Computed values

With r2SCAN+U, we obtain for CoLi<sub>2</sub>F<sub>4</sub> [C2/m] a V/N of 10 Å³ per atom.